Q: What does r2SCAN+SOC give for a neutral Ba monovacancy (next to 10 Ba and 2 Ca) in ordered Ba0.875Ca0.125 (Fm-3m) (Ba-rich limit, 32-atom supercell) (remark: doubtful: it includes the strain energy of another functional's geometry)?
A: The ΔE_f is 1.03 eV.

Task: estimate the HSE06+D3(BJ) result for Br replacing S (3-fold site) in Sb2STe2 (Cm) (substituted fraction x = 1/6).
Answer: substitution energy E_sub -0.25 eV